| Formula | Symmetry | System | Functional | Result |
|---|---|---|---|---|
| LuMoC2 | P63/mmc | - | DFT (r2SCAN) | crystallographic density Dx 10.35 g/cm³; atomization energy per atom 6.67 eV per atom; total density of states (TDOS) at EF 0.51 per eV per atom |
| SrMg5As4 | P2/m | - | r²SCAN+rVV10, without spin-orbit coupling | effective mass of electrons 0.38 m_0 |
| 2H-LiNbS2 | - | temperature: 300, bands: hse06, carriers: holes, doping: 19 | AMSET (r²SCAN's bands fitted to HSE06's, with spin-orbit coupling) | hole mobility at 300 K (AMSET) 299 cm² V⁻¹ s⁻¹; hole mobility μh at 300 K along the second-highest-mobility axis (AMSET) 312 cm² V⁻¹ s⁻¹; relative contribution of polar optical phonons to hole scattering in the pure crystal at 300 K 93 %; 1/τ_POP (holes, pure crystal, 300 K) 10.3 per ps; μh (p = 10¹⁹ cm⁻³, 300 K, AMSET) 142 cm² V⁻¹ s⁻¹; σ (p = 10¹⁹ cm⁻³, 300 K, AMSET) 228 S/cm |
| FeAlO3 | R3c | - | r²SCAN+U | ΔHf -2.5 eV per atom |
| HfNF | Pmmn | - | r²SCAN+rVV10 | ΔHf -2.8 eV per atom |
| Heusler LuPd2In | Fm-3m | wavelength: 633, thickness: 10 | PBEsol, for the best-conducting or the mean polarisation | energy ħω_pl of the lowest plasma resonance (highest-conductivity or mean polarisation) 12.55 eV |
| cesium orthophosphate | Imm2 | - | DFT (PBEsol) | net spin moment 0.0 μB per atom |
| BaLaIn2 | I4/mmm | - | DFT (r2SCAN) | net spin moment 0.0 μB per atom |